{"formula": "rhombohedral Sb2Se2S", "sg": "No. 166", "xc": "r²SCAN+rVV10", "ρ_calc [g/cm3]": 5.50, "formation energy with respect to competing phases [meV/atom]": 24, "cohesive energy [eV atom⁻¹]": 3.09}
{"formula": "monoclinic Tl2I3Br", "sg": "No. 12", "xc": "r²SCAN+rVV10", "ρ_calc [g/cm3]": 6.46, "formation energy with respect to competing phases [meV/atom]": 38, "cohesive energy [eV atom⁻¹]": 2.29}
{"formula": "rhombohedral Pb3S2I2", "sg": "No. 166", "xc": "r²SCAN+rVV10", "ρ_calc [g/cm3]": 6.89, "formation energy with respect to competing phases [meV/atom]": 17, "cohesive energy [eV atom⁻¹]": 3.31}
{"formula": "α-ZrI2", "sg": "P21/m", "xc": "r²SCAN+rVV10", "ρ_calc [g/cm3]": 5.94, "formation energy with respect to competing phases [meV/atom]": -58, "cohesive energy [eV atom⁻¹]": 4.01}